Computed values

crystal; symmetry; case; functional; remark; result
La2RhSe; #166; -; PBEsol; without LO-TO splitting; highest optical phonon frequency at Γ 154 cm^-1
Cr2Pd6Ni; Fmmm; -; PBEsol; not the ground state; net magnetic moment μ 0.57 Bohr magnetons per atom
In2Ga4Te3SSe2; #8; -; optB88-vdW; -; effective mass of electrons 0.26 m₀
K2Pt; Fm-3m; -; evGW0@r²SCAN; -; calculated direct gap Eg,dir 2.493 eV
(100)-oriented K2CaBr4 surface; #12; t_film = 6.1 Å; r²SCAN+D3(BJ)-ATM; -; calculated direct gap Eg,dir 5.017 eV
Ti2TaMo3; P4mm; (110) surface, 6.7 Å film; PBEsol; -; surface energy 2.57 J/m^2
Ta2Pt9Ni; #123; neutral Pt vacancy (site 3 of 4), 24 atoms per supercell; PBEsol; -; "N(E) within ~0.4 eV of EF 0.766 states/eV per atom; spin polarization around the Fermi energy -23.77 %; net μ_spin per cell 1.862 Bohr magnetons; largest atomic spin magnetic moment 0.588 Bohr magnetons"
zircon-type PrCrO4; -; -; PBEsol; -; E_form -2.64 eV/atom